First-principles data

compound	space group	case	functional	mean distance to the nearest neighbour [Å]	shortest distance from Pt to its first shell of neighbours [Å]	longest distance from Pt to its first shell of neighbours [Å]
MgScPtSi	P6<sub>3</sub>mc	-4.5% [1-100] uniaxial strain, lateral dimensions fixed	GGA-PBEsol	2.559	2.411	2.465